Calculated properties

* Sr2AlO3F (P4/nmm, #129): r2SCAN meta-GGA shear modulus 67 GPa, Young's modulus 168 GPa
* Mg2HgCdS4 (I-42m, #121): r2SCAN+rVV10 lattice thermal conductivity along a at 300 K by the Boltzmann equation in r2SCAN 4.33 W/(m K), lattice thermal conductivity along b at 300 K by the Boltzmann equation in r2SCAN 4.33 W/(m K), lattice thermal conductivity along c at 300 K by the Boltzmann equation in r2SCAN 1.90 W/(m K), free path beyond which half of the heat is carried at 300 K by the Boltzmann equation in r2SCAN 14.4 nm, mean lattice thermal conductivity with one isotope of each element at 300 K by the Boltzmann equation in r2SCAN 3.58 W/(m K), share of the heat-carrying phonons' scattering that is by four-phonon collisions at 300 K by the Boltzmann equation in r2SCAN 25.2 %